Computed values

compound	space group	case	method	remark	result
bare Mo(110)	-	Si atom (in C5H13O2Si; bonded to 2 O and C, and to 2 Mo of the surface) of reacted Si(nPr)(OMe)3 (split into C5H13O2Si (on Mo) and CH3O (on Mo)), coverage 0.65 per nm²	PBEsol ΔSCF on r2SCAN+rVV10 geometries	not checked against measurements; other products may be lower	core-level Si 2p3/2 binding-energy shift (relative to Si bonded to 3 O and C in gaseous Si(nPr)(OMe)3, after adding the adsorbate-free surface's work function) -1.44 eV
F-covered amorphous SiO<sub>2</sub> (4.1 F atoms/nm²)	-	reaction Si* + F* + Ga(NMe2)3(g) → Si(NMe2)* + GaF(NMe2)2(g) at a top Si atom (originally bonded to 3 O and 1 F), cell area 1.45 nm²	r2SCAN+rVV10	not checked against measurements; a state may be metastable; one patch of a glass that a learned potential made	reaction energy of the ligand uptake step 0.02 eV
amorphous InGaZnO4 of low density (5.24 g/cm³)	-	Ga atom (bonded to 4 O at 1.81 to 1.88 Å) (the 3rd highest in coupling of 4 such), defect-free, quenched sample 3	LAK on r2SCAN geometries	such values missed their lab check; a learned potential made the glass	⁷¹Ga C_Q -11.8 MHz
free pair of neutral boron and iodine atoms	-	lowest electronic state found, interaction energy divided by the bare nuclear Coulomb repulsion	scalar-relativistic r2SCAN	not checked against measurements	screening function χ at an internuclear separation of 0.2 Å 0.269; screening function χ at an internuclear separation of 0.25 Å 0.210; screening function χ at an internuclear separation of 0.3 Å 0.166; screening function χ at an internuclear separation of 0.35 Å 0.135; screening function χ at an internuclear separation of 0.4 Å 0.112; screening function χ at an internuclear separation of 0.45 Å 0.0937
diamond-cubic germanium	-	substitutional O atom, charge state 0, optimized geometry with off-center O, 1E20 defects/cc	r2SCAN + T-matrix and Boltzmann transport	this method missed its lab check; rough, as an atom is too loosely held to be harmonic; sensitive to a small gap between the defect's levels	κ<sub>lat</sub> at 300 K with the defects modeled as pure mass disorder 52.5 W/m-K; κ<sub>L</sub> (300 K, defect IFC perturbation only) 21.8 W/m-K
lone Co atom on a free-standing graphene membrane with a 21.8° tilt grain boundary consisting of pentagons and heptagons	-	initial adsorption site, periodic layer of 96 atoms per supercell	r2SCAN+rVV10	-	work function Φ from the vacuum level on the atom's side 4.16 eV
Al–Ge co-doped polar o-phase Hf<sub>0.5</sub>Zr<sub>0.5</sub>O<sub>2</sub> (Pca2_1) with Al on 6.25% and Ge on 3.12% of cation sites, compensated by vacancies on 1.56% of O sites	-	0 GPa, Zr<sub>15</sub>Hf<sub>14</sub>Al<sub>2</sub>GeO<sub>63</sub> quasirandom supercell, single configuration, single domain, 1-axis on the long axis, 3-axis on the polarization vector as defined from cubic fluorite	LDA	not checked against measurements	e33 -1.34 C/m²; e31 -1.10 C/m²; e32 -1.47 C/m²; e15 -0.17 C/m²; e24 1.03 C/m²
Bi-doped monoclinic Hf<sub>0.5</sub>Zr<sub>0.5</sub>O<sub>2</sub> (P21/c) with Bi on 18.8% of cation sites and charge-compensating vacancies on 4.69% of O sites	-	no applied stress, one SQS realization with cell contents Hf<sub>13</sub>Zr<sub>13</sub>Bi<sub>6</sub>O<sub>61</sub>	PBEsol	not checked against measurements	smallest of the three pseudocubic lattice parameters 5.209 Å; intermediate pseudo-cubic cell parameter 5.229 Å; longest pseudocubic lattice parameter 5.397 Å
the reaction SiH3SiH2* → SiH3* + SiH2* on Si-terminated tetragonal MoSi2(112)	-	-	r2SCAN+rVV10//rev-vdW-DF2	the same calculation in rev-vdW-DF2 missed its lab check	E<sub>TS</sub> − E<sub>IS</sub>, with the adsorbed reactant as initial state 0.60 eV
slab model of the tetragonal ZrO<sub>2</sub> (112) surface (P42/nmc, free-standing, 8 cation layers)	-	orientation given for a 3.6 × 3.6 × 5.2 Å bulk cell, top and bottom each with 1 × (O exchanged for 2 Cl) per 37 Å²	r2SCAN+rVV10	not checked against measurements; it may have no barrier to the lower form; only metastable; the k-mesh can miss a band edge	average bulk-based EA of the two surfaces 4.58 eV
amorphous indium gallium zinc oxide (In:Ga:Zn = 1:2:1 in atomic ratio) with interstitial hydrogen	-	-	HSE06	a learned potential made the glass; not checked against measurements; some of its traps are shallow in r2SCAN, and may ionise in a larger cell	standard deviation across sites of the energy of a hydroxyl next to two trapped electrons relative to the hydride in charge state -1 0.33 eV
clean ruthenium (0001) versus OH-terminated amorphous Ta<sub>2</sub>O<sub>5</sub> (4.7 OH/nm²)	-	initial uptake of bis(ethylcyclopentadienyl)ruthenium after the inhibitor aniline (100 Pa; a full layer wherever it stays), partial pressure of the precursor: 10 Pa	transition-state theory on optB88-vdW//r2SCAN+rVV10 (no better than guessing on published processes)	r2SCAN+rVV10 missed its lab check on sticking probabilities; first steps on ideal surfaces, not a film's selectivity; one patch of a glass that a learned potential made; the limits are for a further step that takes 1 s or no time; the slab has a lower form; this approach missed its lab check on selectivity; uptake on Ru(0001) may be too high; uptake on Ta2O5 is rough	lower limit of the common logarithm of the Ru(0001)-to-Ta<sub>2</sub>O<sub>5</sub> uptake-rate ratio at 150 °C 0.0; log10(uptake rate on Ru(0001) / uptake rate on Ta<sub>2</sub>O<sub>5</sub>) at 150 °C, upper limit 6.9
gas-phase abstraction WH2Cp2 + H → WHCp2 + H2	-	-	ωB97X-D3(BJ)	-	doublet TS entropy relative to isolated reactants (T = 298 K, p = 1 bar) -81.9 J/(mol K); zero-point energy correction to the activation enthalpy from separated reactants (doublet pathway) 11.3 kJ mol⁻¹
silicon	Fd-3m, #227	carbon on the silicon site at the undissociated screw dislocation, Burgers vector 1/2⟨110⟩, line along ⟨110⟩, core structure: glide set, reconstructed with a double period, one defect per 15.4 Å of line	r²SCAN	this method missed its lab check	dislocation binding energy for a Fermi level 0.21 eV above the valence band maximum, positive if attractive 0.28 eV; dislocation binding energy for a Fermi level 0.57 eV above the valence band maximum, positive if attractive 0.28 eV
oxygen-deficient Al-doped rutile TiO<sub>2</sub> (2 Ti-site Al and 1 O vacancy in 8 f.u.)	-	most energetically favorable configuration examined, (110) film with -1% biaxial misfit strain, symmetry Cm, ideal rutile parent-cell axes a ≤ b	PBEsol on r2SCAN+rVV10 geometries	not checked against measurements	site-averaged aa component of the O Born effective charge tensor -2.51 e; site-averaged b-axis Born effective charge of oxygen -2.51 e; Born effective charge along c averaged over all O ions -3.00 e
4H-silicon carbide	P6<sub>3</sub>mc, #186	defect pair of Si-site As and C-site O, most favourable atomic arrangement for each defect charge	r²SCAN	not checked against measurements	lowest of the three principal elastic dipole components, charge +2, Fermi level pinned to the VBM (positive = lattice dilation) -5.7 eV; middle of the three eigenvalues of the elastic dipole P, charge state q = +2, Fermi level pinned at the VBM, P > 0 for expansion 3.7 eV; maximum principal elastic dipole, charge +2, E<sub>F</sub> − E<sub>VBM</sub> = 0 (positive for expansion) 17.4 eV
normally bonded Si-Si pair close to the interface in SiO<sub>2</sub>-on-Si(001) model 3	-	1.6 Å inside Si, measured from interface 1, 1 O + 3 Si bonded	HSE06	one site in one model; shallow levels aren't counted	stable charge state throughout the Si band gap 0.00 e
a-Al<sub>2</sub>O<sub>3</sub> with a surface OH coverage of 7.2 per nm²	-	MoO2Cl2 adsorbed on a full inhibitor layer of butylamine (bound by BuNH2 + OH* → C4H10N* + H2O; 3.6 per nm²), less one molecule per cell,, supercell area of 1.11 nm²	r2SCAN+rVV10	not checked against measurements; one patch of a glass that a learned potential made; the slab has a lower form	molecular adsorption energy, E(surface + molecule) − E(surface) − E(molecule) -1.35 eV
Cu(111) (clean surface)	-	reaction Ru(chd)(CO)3 → Ru(CO)3* + chd* (Ru(chd)(CO)3 = tricarbonyl(1,3-cyclohexadiene)ruthenium), supercell area of 0.88 nm²	RPBE//r2SCAN+rVV10	r2SCAN+rVV10 missed its lab check on barriers; a lower path may exist; a lower, reacted state exists; crowded by its periodic images	activation barrier from the adsorbed state 0.06 eV
zinc-blende aluminum arsenide	-	As-site H, 1×10²⁰ cm⁻³ neutral defects, hydrogen relaxed off-site into a vacancy–interstitial-like configuration	PBEsol (partly with r2SCAN force constants) + T-matrix and Boltzmann transport	the same calculation in r2SCAN missed its lab check	phonon thermal conductivity at 200 K 28.8 W/m-K; phonon thermal conductivity at 400 K 17.9 W/m-K; phonon thermal conductivity at 600 K 13.3 W/m-K
PbBr⁺ formation from gas-phase PbBr<sub>2</sub> (e⁻ + PbBr<sub>2</sub> → PbBr⁺ + Br + 2e⁻)	-	-	B2GP-PLYP-D3(BJ)//ωB97X-D3(BJ)	not checked against measurements	thermochemical threshold E<sub>th</sub>(0 K) 10.20 eV
F/W(110) at a coverage of 7.1 atoms/nm²	-	recoil ejection of F from the surface, 0.85 nm² slab at 0 K, outermost F with 2 bonds to substrate W, launched at 5.525 eV along the outward normal, single run	r2SCAN molecular dynamics	-	F restoring force (t = 7.43 fs) 2.86 eV/Å; F restoring force (t = 16.1 fs) 2.54 eV/Å; F restoring force (t = 24.9 fs) 1.81 eV/Å; F restoring force (t = 37.89 fs) 0.90 eV/Å; F restoring force (t = 53.38 fs) 0.30 eV/Å; F restoring force (t = 67.61 fs) 0.17 eV/Å
cyclic surface species cyclo[CH<sub>2</sub>CH<sub>2</sub>CH<sub>2</sub>CH<sub>2</sub>CH<sub>2</sub>] on the mixed cobalt/silicon-terminated CoSi(100) face	-	-	detailed balance with unit sticking on rev-vdW-DF2	this method missed its lab check on binding energies	common logarithm of the desorption rate coefficient k<sub>des</sub> in s⁻¹ at 200 °C 9.7; common logarithm of the desorption rate coefficient k<sub>des</sub> in s⁻¹ at 300 °C 10.7; common logarithm of the desorption rate coefficient k<sub>des</sub> in s⁻¹ at 400 °C 11.5
ZrSi2-type LuGe<sub>2</sub>	-	-	HSE06	not checked against measurements	ballistic conductance per unit area across the (001) plane 0.718 ×10¹⁵ S/m²; ballistic conductance per unit area across the (100) plane 0.610 ×10¹⁵ S/m²; ballistic conductance per unit area across the (010) plane 0.387 ×10¹⁵ S/m²; ballistic conductance per unit area across the (110) plane 0.603 ×10¹⁵ S/m²; ballistic conductance per unit area across the (101) plane 0.642 ×10¹⁵ S/m²; ballistic conductance per unit area across the (011) plane 0.708 ×10¹⁵ S/m²
the gas-phase abstraction RhCl(CO)2 + SiH3 → Rh(CO)2 + SiH3Cl	-	-	transition-state theory with Eckart tunneling on ωB97M-V//ωB97X-D3(BJ)	not checked against measurements; in ωB97M-V at 300 °C it's limited by collisions, so only an upper bound; overstated, as the saddle lies below the reactants	high-pressure-limit log₁₀(reaction efficiency per collision) at 100 °C 0.0; high-pressure-limit log₁₀(reaction efficiency per collision) at 200 °C 0.0; high-pressure-limit log₁₀(reaction efficiency per collision) at 300 °C 0.0; high-pressure-limit log₁₀(reaction efficiency per collision) at 400 °C 0.0
AlN(0001) with three F for every four top Al atoms and adsorbed HF	-	molecular adsorption, coverage 1.00 nm⁻²	RPBE-D3//r2SCAN+rVV10	not checked against measurements; partly dissociated, with a bond stretched by over 18%; the slab has an unscreened polarization field; a bond of the surface opens	adsorption energy, defined as E(adsorbate/surface) − E(surface) − E(free adsorbate) -1.31 eV
gaseous AlMe(OMe)	-	name: methoxo(methyl)aluminium	binary-encounter-Bethe (BEB) theory on Hartree-Fock orbitals with an ωB97M-V threshold	not checked against measurements	Maxwellian electron-impact ionization rate coefficient at T<sub>e</sub> = 2 eV 6.8e-16 m³/s; Maxwellian electron-impact ionization rate coefficient at T<sub>e</sub> = 3 eV 3.6e-15 m³/s; Maxwellian electron-impact ionization rate coefficient at T<sub>e</sub> = 5 eV 1.8e-14 m³/s; Maxwellian electron-impact ionization rate coefficient at T<sub>e</sub> = 10 eV 8e-14 m³/s
a free-standing (211) film of 3 cation layers cut from antipolar orthorhombic (Pbca) HfO2	-	indexed on a 10.0 × 5.2 × 5.0 Å cell, bare	one-shot HSE06 on r2SCAN+rVV10 orbitals and geometries	this method missed its lab check; the k-mesh can miss a band edge	ionisation energy from the bulk band edge (mean of both faces) 8.36 eV
gas-phase reaction vtms → CH3CHCH2 + Si(CH3)2	-	vtms: vinyltrimethylsilane, SiC5H12	RPBE//PBE0-D3(BJ)	not checked against measurements	heat of reaction, ΔH, at 298 K 222.6 kJ mol⁻¹
amorphous indium gallium zinc oxide with an atomic ratio of In:Ga:Zn = 5:1:6	-	O atom (bonded to 1 In and 3 Zn; 4.00 Å from the defect) at interstitial H (charge -1; as a hydroxyl; nearest metals In at 2.5 Å, In at 2.6 Å, Zn at 2.6 Å, Zn at 2.7 Å and In at 2.9 Å)	HSE06 on r2SCAN geometries	such values missed their lab check; a learned potential made the glass; it may ionize in a larger cell; metals trap two of the electrons, and in HSE06 such forms are almost never as stable as charge +1; includes a lasting rearrangement of the glass	¹⁷O quadrupole coupling C_Q (eQV_zz/h) -2.62 MHz
HfNCl adsorbed on Hf/N-terminated HfN(100)	-	-	optB88-vdW//rev-vdW-DF2	the same calculation in rev-vdW-DF2 missed its lab check	formation energy relative to Hf(s), HCl(g), NH<sub>3</sub>(g) and H<sub>2</sub>(g) -2.83 eV
amorphous indium gallium zinc oxide with an atomic ratio of In:Ga:Zn = 1:1:2	-	Zn atom (neighbours O at 1.90, 1.94, 1.94 and 2.02 Å; nearest metal Zn at 3.07 Å; 2.49 Å from the defect) at interstitial H (charge +1; as a hydroxyl; nearest metals Zn at 2.5 Å, Zn at 2.6 Å, Zn at 2.6 Å, Zn at 2.9 Å and Zn at 3.0 Å)	LAK ΔSCF on r2SCAN geometries	not checked against measurements; a learned potential made the glass; includes a lasting rearrangement of the glass; without the cell's charged background, about 0.2 eV higher per unit of positive charge	Zn 2p binding energy relative to the average for zinc in the defect-free film 0.17 eV